Simulation summary

compound	symmetry	system	functional	remark	result
MgHfCuZn	F-43m	-	mBEEF	-	density of states N(E) averaged over approximately E_F ± 0.2 eV 0.392 states/eV per atom; mean Fermi velocity ⟨v_F⟩ 6.452 10⁵ m/s
Ag5Sc4Mg(110)	P4/mmm	film thickness 9.4 Å	DFT (PBEsol)	-	density of states N(E) averaged over approximately E_F ± 0.2 eV 0.921 states/eV per atom
TaPt2	-	(001) film, about 8 Å thick ({11-20} on the underlying hexagonal axes), with Al for the outermost Ta	PBEsol+D3(BJ)-ATM	-	density of states N(E) averaged over approximately E_F ± 0.2 eV 0.594 states/eV per atom
Al2CoY(001)	Cmcm	film thickness 3.5 Å	r²SCAN+rVV10+SOC	doubtful	density of states N(E) averaged over approximately E_F ± 0.2 eV 0.916 states/eV per atom
CoCr2(101)	I4/mmm	film thickness 9.4 Å	optB88-vdW	-	density of states N(E) averaged over approximately E_F ± 0.2 eV 1.268 states/eV per atom
Ni4La3Si2(010)	C2/m	film thickness 6.0 Å	DFT (PBEsol)	-	density of states N(E) averaged over approximately E_F ± 0.2 eV 0.986 states/eV per atom
CaIrP	I41md	(110) surface, 11.7 Å film	vdW-DF2	-	density of states N(E) averaged over approximately E_F ± 0.2 eV 0.357 states/eV per atom
Zn2Zr3Sc2(11-20)	R3m	film thickness 9.5 Å	hybrid DFT (HSE06)	doubtful: the average over energy may be far from the value at the Fermi level itself, and can even change the other way	density of states N(E) averaged over approximately E_F ± 0.2 eV 0.673 states/eV per atom
CuBiO3	-	(100) film, about 10 Å thick (on the ordered crystal's own axes), with Sb for the outermost Bi	DFT (r2SCAN)	-	density of states N(E) averaged over approximately E_F ± 0.2 eV 0.310 states/eV per atom
AgScY2(110)	P4/mmm	film thickness 9.9 Å	DFT (r2SCAN)	-	density of states N(E) averaged over approximately E_F ± 0.2 eV 1.330 states/eV per atom
Pt3Au	Pmmm	(110) surface, 6.9 Å film	r²SCAN+SOC	doubtful	density of states N(E) averaged over approximately E_F ± 0.2 eV 1.345 states/eV per atom
CoFe4Mn2(11-20)	R3m	film thickness 3.6 Å	DFT (r2SCAN)	doubtful	density of states N(E) averaged over approximately E_F ± 0.2 eV 0.622 states/eV per atom; DOS spin polarization near E_F -64.44 %
Mo3NbTi2(010)	Amm2	film thickness 8.7 Å	HISS	-	density of states N(E) averaged over approximately E_F ± 0.2 eV 0.885 states/eV per atom
AuRhMg2(110)	P4/mmm	film thickness 11.4 Å	hybrid DFT (HSE06)	-	density of states N(E) averaged over approximately E_F ± 0.2 eV 0.273 states/eV per atom
InZrSc	-	slab model of the (100) surface, thickness ≈ 8 Å, Tl substituted for the outermost In	HISS+SOC	-	density of states N(E) averaged over approximately E_F ± 0.2 eV 0.621 states/eV per atom
Ni5Ir4(110)	I4/mmm	film thickness 5.5 Å	vdW-DF2	-	density of states N(E) averaged over approximately E_F ± 0.2 eV 1.845 states/eV per atom